We ran r²SCAN on an In atom (with a share of the trapped electrons; neighbours O at 2.07, 2.09 and 2.21 Å; nearest metal Zn at 2.63 Å; 1.83 Å from the defect) at an O vacancy holding one H (charge -1; as H on metal; the missing O was bonded to 2 In, 1 Ga and 1 Zn; nearest metals Zn at 1.8 Å, In at 1.8 Å, Ga at 1.9 Å, In at 2.7 Å and Ga at 3.3 Å) in amorphous InGaZnO4 quenched at 270 K/ps (remark: a learned potential made the glass; it may ionize in a larger cell; metals trap two of the electrons, and in HSE06 such forms are almost never as stable as charge +1; includes a lasting rearrangement of the glass) and found that its increase in s-electron count within the atomic sphere relative to the same atom without the defect is 0.23.